{"formula": "Cu-Ag-Sn compound CuAgSn8", "sg": "C222, #21", "xc": "revTPSS", "remark": "doubtful: it includes the strain energy of another functional's geometry", "heat of formation [eV per atom]": -0.07}